the first intermediate in the aqueous cleavage of the Zr-O bond of Zr(OH)3-OZr(OH)3 (a cluster model of ZrO2) by HF2⁻, 4 further explicit waters, etchant at 1 mol/L, a path on which the metal first binds the new group; at this point: with the bond whole and a new group other than water on the metal
functional: ωB97M-V/SMD//B3LYP-D4
Zr–O(leaving group) Wiberg bond index: 0.40
partial charge on the central Zr from IAO population analysis: 1.74 e
q_IAO(leaving O): -0.82 e
Zr-F WBO (newly formed bond): 0.59